C$_{8}$H$_{5}$LiO$_{4}$ [No. 14] was studied in r2SCAN+rVV10, where its E(VB) − E(VB−1) equals 0.00 eV.

Within r2SCAN meta-GGA, La$_{4}$PdS$_{7}$ [No. 12] is found to have a density of states at the Fermi energy of 0.13 per eV per atom.

Within r2SCAN meta-GGA, Rh4BiSb12 [Im-3] is found to have a bulk modulus of 96 GPa.

the terbium palladium silicide TbPd₂Si₂ [I4/mmm] was studied in r2SCAN meta-GGA, where its reflectance (λ = 450 nm) equals 41 %, its reflectance (λ = 550 nm) equals 51 %, its reflectance (λ = 633 nm) equals 59 % and its reflectance (λ = 650 nm) equals 59 %.

Within r2SCAN meta-GGA, Au(AsF$_{6}$)F [No. 74] is found to have a V$_{zz}$ at the As nucleus of -5.60 ×10²¹ V/m², a η$_{Q}$(As) of 0.11, an As quadrupolar coupling magnitude of 42.1 MHz and a highest nuclear quadrupole resonance frequency of arsenic of 21.1 MHz.

Al2SbO6 [P42/mnm] was studied in HSE06 hybrid DFT, where its computed energy gap for one spin direction equals 5.38 eV.

TaV$_{2}$ Laves phase [No. 227] was studied in r2SCAN meta-GGA, where its real part ε$_{1}$ of the complex permittivity for 633 nm light equals 5.7 and its imaginary part of the dielectric function at 633 nm equals 44.

Within r2SCAN meta-GGA, W$_{3}$IrB$_{3}$ [No. 63] is found to have a CIELAB lightness L* of 82, a CIELAB red-green coordinate a* of -1, a color parameter b* of 5 and a C* of 6.